formula & space group & method & remark & heat of formation [eV per atom] \\
\hline
cubic Laves phase CaIr2 & - & WC & doubtful: it includes the strain energy of another functional's geometry & -0.4 \\
Ca2ZrPbO6 & P4/mmm & PBEsol & doubtful: it includes the strain energy of another functional's geometry & -2.4 \\
NbSi5C6 & P3m1 & r2SCAN+SOC & - & -0.2 \\
trigonal VMo3STe7 & P3m1, no. 156 & rev-vdW-DF2 & - & -0.3 \\